Compound  Space group  Case  Theory  Remark  Result  observed
TiCrSb2  -  (10-10) film, thickness ≈ 14 Å  LDA  -  net magnetization 0.60 Bohr magnetons per atom  -
(11-20) MgZn2Se3 surface  P3m1, #156  4.1-Å-thick slab  HSE06  -  calculated band gap Eg 3.51 eV  -
marcasite-type copper diselenide  -  copper-site indium (In_Cu), 1-in-8 replacement  PBE  -  DOS near EF (about ±0.4 eV) 0.417 states/eV per atom  -
(110) zinc-blende ZnO surface  -  8.1-Å-thick slab  PBEsol  -  CBM depth below vacuum 4.79 eV  ZnO (wurtzite, P63mc): electron affinity = 4.35 eV
ordered GaSe0.5S0.5  P3m1, #156  sheet, thickness of 3 layers  PBE+D3(BJ)  doubtful  CBM depth below vacuum 4.53 eV  -
(010) PtPdSi2 surface  Pmn21, #31  5.6-Å-thick slab  PBEsol  -  E_surf 1.78 J m⁻²  -
HfSnS2Se2  P2/m, #10  -  PET-OMAD-S+D3(BJ) (machine-learned potential)  -  lowest ω_opt(Γ) (< 0 if imaginary) 57.15 cm⁻¹  -
niggliite (PtSn)  -  (11-20) face, 6.2-Å-thick slab  PBEsol  -  average nearest-neighbour interatomic distance 2.674 Å; z_max − z_min of the slab's atomic positions 4.083 Å; minimum interatomic distance 2.650 Å  -
(11-20) AgAl surface  P-6m2, #187  8.8-Å-thick slab  PBE  doubtful  DOS near EF (about ±0.2 eV) 0.419 states/eV per atom  -
ordered VSnS3Te0.5Se0.5  P3m1, #156  -  r2SCAN  doubtful: it includes the strain energy of another functional's geometry  E_form -0.64 eV/atom  -
TiSiN2O  P21  Sc substituting for Ti, 25% Sc  r2SCAN  -  a 5.667 Å; cell parameter along the b axis 5.031 Å; lattice parameter c 5.739 Å; ⟨d⟩ from the doped site to its 4 NNs 2.050 Å; change in average atomic volume 2.604 %  -
Y2LuScTa4O16  C2  -  MACE-MPA-0 (machine-learned potential)  -  mean atomic volume 12.2 Å^3/atom  -